Simulation summary

formula  symmetry  case  theory  remark  result
CTa2  P-3m1  vacancy-mediated Sc diffusion, on Ta's site, paired with a vacancy of Ta, rich limits set by the pure elements or spontaneous vacancies, ignoring other compounds  RPBE on r²SCAN geometries  the same calculation in r2SCAN missed its lab check; diffusion in real samples may be far faster  activation energy of diffusion with equilibrium vacancies, Ta-rich 8.19 eV; activation energy of diffusion with equilibrium vacancies, C-rich 7.20 eV
Ir  Fm-3m  vacancy-mediated Be diffusion, on Ir's site, paired with a vacancy of Ir  r2SCAN meta-GGA  this method missed its lab check on differences between solutes  activation energy for diffusion including vacancy formation, thermal equilibrium vacancies 3.50 eV; Ea for diffusion at constant cv 1.84 eV
W  Pm-3n  vacancy-mediated Re diffusion, on W's site, paired with a vacancy of W  PBEsol on r²SCAN geometries  the same calculation in r2SCAN missed its lab check on differences between solutes  activation energy for diffusion including vacancy formation, thermal equilibrium vacancies 6.74 eV; Ea for diffusion at constant cv 2.99 eV
Ni3Si  Pm-3m  vacancy-mediated Ir diffusion, on Ni's site, paired with a vacancy of Ni, rich limits set by the pure elements or spontaneous vacancies, ignoring other compounds  optB86b-vdW on r²SCAN geometries  the same calculation in r2SCAN missed its lab check; diffusion in real samples may be far faster  activation energy of diffusion with equilibrium vacancies, Ni-rich 2.62 eV; activation energy of diffusion with equilibrium vacancies, Si-rich 2.02 eV
IrO2  P42/mnm  Be migration by the vacancy mechanism, on Ir's site, paired with a vacancy of Ir, rich limits set by the pure elements or spontaneous vacancies, ignoring other compounds  PBEsol on r²SCAN geometries  the same calculation in r2SCAN missed its lab check; a structure wasn't relaxed in its final electronic state; a lower path may be missing; diffusion in real samples may be far faster  activation energy of diffusion with equilibrium vacancies, Ir-rich 6.66 eV; activation energy of diffusion with equilibrium vacancies, O-rich 4.01 eV
Mo  Im-3m  vacancy-mediated Y diffusion, on Mo's site, paired with a vacancy of Mo  optB86b-vdW on r²SCAN geometries  the same calculation in r2SCAN missed its lab check on differences between solutes  activation energy for diffusion including vacancy formation, thermal equilibrium vacancies 3.87 eV; Ea for diffusion at constant cv 0.98 eV
Si2Ti  Cmcm  vacancy-mediated Sn diffusion, on Si's site, paired with a vacancy of Si, axes a < c < b, rich limits set by the pure elements or spontaneous vacancies, ignoring other compounds  optB86b-vdW on r²SCAN geometries  the same calculation in r2SCAN missed its lab check; diffusion in real samples may be far faster  activation energy of diffusion with equilibrium vacancies, Ti-rich 0.43 eV; activation energy of diffusion with equilibrium vacancies, Si-rich 1.28 eV
CTi  Fm-3m  vacancy-mediated Rh diffusion, on Ti's site, paired with a vacancy of Ti, rich limits set by the pure elements or spontaneous vacancies, ignoring other compounds  r2SCAN meta-GGA  this method missed its lab check; an upper bound; a lower path may be missing; diffusion in real samples may be far faster  activation energy of diffusion with equilibrium vacancies, Ti-rich 9.57 eV; activation energy of diffusion with equilibrium vacancies, C-rich 8.77 eV
Al3Ti  I4/mmm  vacancy-mediated Sc diffusion, on Al's site, paired with a vacancy of Al, rich limits set by the pure elements or spontaneous vacancies, ignoring other compounds  PBEsol on r²SCAN geometries  the same calculation in r2SCAN missed its lab check; an upper bound; diffusion in real samples may be far faster  activation energy of diffusion with equilibrium vacancies, Ti-rich 2.95 eV; activation energy of diffusion with equilibrium vacancies, Al-rich 3.49 eV
MoSi2  I4/mmm  vacancy-mediated Ga diffusion, on Si's site, paired with a vacancy of Si, rich limits set by the pure elements or spontaneous vacancies, ignoring other compounds  PBEsol on r²SCAN geometries  the same calculation in r2SCAN missed its lab check; may not be converged with the cell's size; diffusion in real samples may be far faster  activation energy of diffusion with equilibrium vacancies, Mo-rich 2.44 eV; activation energy of diffusion with equilibrium vacancies, Si-rich 3.34 eV
NNb  P-6m2  vacancy-mediated Fe diffusion, on N's site, paired with a vacancy of N, rich limits set by the pure elements or spontaneous vacancies, ignoring other compounds  PBEsol on r²SCAN geometries  the same calculation in r2SCAN missed its lab check; diffusion in real samples may be far faster  activation energy of diffusion with equilibrium vacancies, Nb-rich 3.16 eV; activation energy of diffusion with equilibrium vacancies, N-rich 5.83 eV
NNb2  P-31m  vacancy-mediated Zr diffusion, on Nb's site, paired with a vacancy of Nb, rich limits set by the pure elements or spontaneous vacancies, ignoring other compounds  r2SCAN meta-GGA  this method missed its lab check; diffusion in real samples may be far faster  activation energy of diffusion with equilibrium vacancies, Nb-rich 6.03 eV; activation energy of diffusion with equilibrium vacancies, N-rich 4.46 eV
Ni2Si  Pnma  Os migration by the vacancy mechanism, on Ni's site, paired with a vacancy of Ni, axes b < a < c, rich limits set by the pure elements or spontaneous vacancies, ignoring other compounds  PBEsol on r²SCAN geometries  the same calculation in r2SCAN missed its lab check; diffusion in real samples may be far faster  activation energy of diffusion with equilibrium vacancies, Ni-rich 2.83 eV; activation energy of diffusion with equilibrium vacancies, Si-rich 1.89 eV
MoN  Pnma  Zr migration by the vacancy mechanism, on Mo's site, paired with a vacancy of Mo, axes b < c < a, rich limits set by the pure elements or spontaneous vacancies, ignoring other compounds  RPBE on r²SCAN geometries  the same calculation in r2SCAN missed its lab check; the perfect host can distort, which makes this less sure; a structure wasn't relaxed in its final electronic state; diffusion in real samples may be far faster  activation energy of diffusion with equilibrium vacancies, Mo-rich 3.10 eV; activation energy of diffusion with equilibrium vacancies, N-rich 2.66 eV
MoP  P-6m2  vacancy-mediated Zr diffusion, on Mo's site, paired with a vacancy of Mo, rich limits set by the pure elements or spontaneous vacancies, ignoring other compounds  optB86b-vdW on r²SCAN geometries  the same calculation in r2SCAN missed its lab check; a structure wasn't relaxed in its final electronic state; diffusion in real samples may be far faster  activation energy of diffusion with equilibrium vacancies, Mo-rich 6.18 eV; activation energy of diffusion with equilibrium vacancies, P-rich 4.81 eV
NTa  P-6m2  vacancy-mediated Hf diffusion, on Ta's site, paired with a vacancy of Ta, rich limits set by the pure elements or spontaneous vacancies, ignoring other compounds  RPBE on r²SCAN geometries  the same calculation in r2SCAN missed its lab check; diffusion in real samples may be far faster  activation energy of diffusion with equilibrium vacancies, Ta-rich 6.41 eV; activation energy of diffusion with equilibrium vacancies, N-rich 4.52 eV